Crystal	Symmetry	Method	Result
monoclinic Zn2Cd2TeSe2S	P2, #3	r2SCAN	average distance from Zn to its 4 nearest neighbors 2.494 Å; average distance from Cd to its 4 nearest neighbors 2.662 Å
monoclinic Cd3MnZn2O6	Cm, #8	PBE	average distance from Zn to its 4 nearest neighbors 2.026 Å; average distance from Mn to its 4 nearest neighbors 2.044 Å
MgZn2Cd2O5	Cm	PBEsol	average distance from Zn to its 4 nearest neighbors 1.983 Å; average distance from Cd to its 4 nearest neighbors 2.192 Å
monoclinic CdMgZn2Te4	Pm, #6	PBEsol	average distance from Zn to its 4 nearest neighbors 2.663 Å; average distance from Mg to its 4 nearest neighbors 2.754 Å
monoclinic Cd2ZnTe3	Pm, #6	r2SCAN	average distance from Zn to its 4 nearest neighbors 2.678 Å
monoclinic Zn3CdS2Se2	Pm, #6	PBE	average distance from Zn to its 4 nearest neighbors 2.443 Å; average distance from Cd to its 4 nearest neighbors 2.583 Å
monoclinic Cd3Mn2ZnO6	Cm, #8	PBE	average distance from Zn to its 4 nearest neighbors 2.047 Å; average distance from Mn to its 4 nearest neighbors 2.044 Å
monoclinic Mg3ZnSi4O12	C2, #5	PBEsol	average distance from Zn to its 4 nearest neighbors 1.941 Å; average distance from Mg to its 4 nearest neighbors 1.937 Å
monoclinic ZnSn2O3	Cm, #8	PBE	average distance from Zn to its 4 nearest neighbors 2.116 Å
monoclinic NaLaZn4P4	P2/m, #10	PBEsol	average distance from Zn to its 4 nearest neighbors 2.437 Å
monoclinic Zn3HgCd4Te8	C2, #5	PBEsol	average distance from Zn to its 4 nearest neighbors 2.641 Å; average distance from Hg to its 4 nearest neighbors 2.797 Å
monoclinic Zn6GaAl3O12	Cm, #8	PBE	average distance from Zn to its 4 nearest neighbors 1.976 Å